DFT results

| crystal | space group | method | remark | result |
|---|---|---|---|---|
| hexagonal Pb2CGe | P63mc | N12 | - | density of states within about 0.2 eV of the Fermi level 0.369 states/eV per atom |
| orthorhombic AlInSb2 | Pmm2 | PET-MAD-S 1.6 (machine-learned potential) | - | mean lattice thermal conductivity at 300 K 10.47 W/(m K); mean lattice thermal conductivity at 300 K with a single isotope of each element 10.55 W/(m K) |
| monoclinic Zn2Pb2S3Te | Pm | HISS | - | computed band gap 2.5 eV |
| hexagonal CuNaS | P-6m2 | LDA | without LO-TO splitting | highest zone-center phonon frequency 306 cm-1 |